Simulation summary

Within TASK on r2SCAN geometries, cubic ZnS (F-43m) with Al on 1.56% of the Zn sites (4.0×10²⁰ cm⁻³) (periodic array of neutral dopants, at the undoped r2SCAN lattice, no spin-orbit coupling) (remark: the same calculation in HSE06 missed its lab check) is found to have a calculated bandgap shift of the undoped host with the same number of added electrons and a uniform compensating background of -0.028 eV, an optical band gap widening (undoped host, same electron concentration, jellium background) of 0.679 eV, an optical effective mass of the undoped host with the same number of electrons added in a jellium background of 0.397 mₑ and a bare plasma frequency ω_p of the dopant-free host with equally many electrons in jellium of 1.18 eV.

Within PBE0-D3(BJ)//ωB97X-D3(BJ), the protonolysis reaction Al(C₂H₅)₂(OH)(g) + H₂O(g) → Al(C₂H₅)(OH)₂(g) + C₂H₆(g) is found to have a Δ_rH(298 K) of -143.7 kJ mol⁻¹.

Within PBE0-D3(BJ)/SMD//B3LYP-D4, Si(OH)₃-OSi(CH₃)₃ (a model compound for silanized oxides or low-k films) undergoing Si–O cleavage by HF₂⁻ in aqueous medium (3 further explicit waters, etchant at 1 mol/L, associative path) (remark: this method missed its lab check; in ωB97M-V/SMD it lies below a neighboring minimum, so is no barrier from that side) is found to have a ΔG‡(TS2) with respect to the separated reactants for Si–O bond scission at 25 °C of 45.5 kJ mol⁻¹.

Within HISS, a fluorine interstitial complexed with a magnesium-for-zinc substitution in monoclinic InGaZnO₄ (P2/m) (with its cations ordered, net spin 1 μB at charge 0 and 0 μB at charge -1) (remark: the same atoms are lower as another defect; the carrier changes its orbital on the way; from an extrapolated curve; such barriers missed their lab check, and real ones can be far lower) is found to have a ΔE_b for hole capture, q = -1 (classical, from potential energy curves along the configuration coordinate) of 0.00 eV.

Within rev-vdW-DF2, P on Cl's site in free-standing monolayer BiOCl (remark: such values missed their lab check) is found to have a charge-state transition level (2+/2-) referenced to the VBM of 1.92 eV, a charge-state transition level (2+/2-) under the CBM of 0.83 eV and a (+2/-2) transition level referenced to vacuum of -5.74 eV.

An ordered monolayer of the amine C12H27N (R-NH2 → RNH2*, R = dodecyl) on bare RuAl(110) (5.32 molecules per nm², 2 per cell) was studied in rev-vdW-DF2 (remark: this kind of calculation missed its lab check; r2SCAN+rVV10's magnetism here may be an artefact; such changes were mostly too negative; its size may be too small, as electrons may leak into the layer), where its Φ_coated − Φ_uncoated equals -3.18 eV.

Dissolved V in Ta2N (P-31m) (rich limits set by the pure elements or spontaneous vacancies, ignoring other compounds) was studied in PBEsol on r2SCAN geometries (remark: the same calculation in r2SCAN missed its lab check), where its equilibrium activation energy for diffusion by the Ta vacancy mechanism, relative to its most stable site (Ta-rich limit) equals 6.16 eV and its equilibrium activation energy for diffusion by the Ta vacancy mechanism, relative to its most stable site (N-rich limit) equals 4.57 eV.

A lead-for-zinc substitution in ZnTe was studied in HSE06 hybrid DFT (remark: spin-orbit coupling matters here, and is left out), where its charge-state transition level (+/0) referenced to the VBM equals 0.66 eV and its charge-state transition level (+/0) under the CBM equals 1.67 eV.

Within r2SCAN meta-GGA, an H atom (neighbours In at 1.74 Å (which has 4 O); nearest O at 2.62 and 2.71 Å) at an O vacancy holding two H (charge 0; as two H on metals; the missing O was bonded to 1 In and 2 Zn; nearest metals Zn at 2.0 Å, In at 2.1 Å, Zn at 2.3 Å, In at 3.4 Å and In at 3.4 Å) in amorphous In-Zn oxide (In:Zn = 2:1) (remark: such values missed their lab check, which had only other elements; a learned potential made the glass) is found to have a ²H quadrupole coupling constant C_Q of 0.062 MHz and a quadrupolar asymmetry parameter η_Q of 0.08.

Within r2SCAN+rVV10 with HSE06 band edges, interstitial O in monoclinic As2Se3 (P21/c) (in the growth that favours it most, with chemical potentials relative to the elements of -1.94 eV for O) (remark: a lower state may be missing; not checked against measurements) is found to have a formation energy (charge +1, Fermi level at VBM) of 1.36 eV.

Within a mean-field microkinetic model on r2SCAN+rVV10//rev-vdW-DF2 (worse than guessing on published processes), thermal ALD of Mo on Mo(110) using Mo(acac)3 and H₂O (doses: 10 Pa for 2 s then 100 Pa for 10 s, with 5 s purges, acac: acetylacetonate) (remark: this model missed its lab check; the precursor already loosens a ligand as it lands; the model has no sink for the precursor's carbon, so any that stays limits growth; saturation is unsure, as dense layers rebuild the surface; no growth of Mo, with solid MoO2 favoured; that may be false, as this functional puts deposition too far uphill) is found to have a net Mo GPC at 300 °C of 0.0078 atoms/nm².

Within DD-RSH-CAM, an iridium-for-cadmium substitution in cadmoselite (CdSe) (remark: spin-orbit coupling matters here, and is left out; less sure for a partly filled d or f shell; a charge may not be stable) is found to have a charge-state transition level (2+/+) referenced to the VBM of 0.28 eV and a charge-state transition level (2+/+) under the CBM of 1.82 eV.